Computed values

Within DFT-LDA, CGeSi₆ [Amm2] (remark: doubtful: it includes the strain energy of another functional's geometry) is found to have an energy of formation of 0.23 eV/atom.

Within DFT (PBEsol), Mo₂Ru₃Al [P4/mmm] is found to have an energy of formation of -0.18 eV/atom.

Within SevenNet-l3i5 (machine-learned potential), SrAgIn₂Ge [I4mm] is found to have an energy of formation of -0.34 eV/atom.

Within DFT (PBEsol), BaGa₂Te₄ [Cccm] is found to have an energy of formation of -0.76 eV/atom.

HfZr3GeSi [C2] was studied in rev-vdW-DF2, where its energy of formation equals -0.75 eV/atom.

Within r2SCAN+SOC, In₂GaAlSb₄ [I-4] is found to have an energy of formation of -0.25 eV/atom.

Within optB88-vdW, LaTaNbAu₂ [I-4m2] is found to have an energy of formation of -0.13 eV/atom.

Within DFT (PBEsol), Ge₅S₂SeTe₂ [C2/m] is found to have an energy of formation of -0.16 eV/atom.